DFT results

When the product complex for the gas-phase ligand-exchange reaction BBr<sub>3</sub> + AlH<sub>3</sub> → BHBr<sub>2</sub> + AlH<sub>2</sub>Br (S = 0) is calculated with ωB97X-D3(BJ), the Br-Al MBO (additional reactant–reactant bond) is 0.79 and the Hirshfeld partial charge summed over the first reactant's atoms is -0.20 e.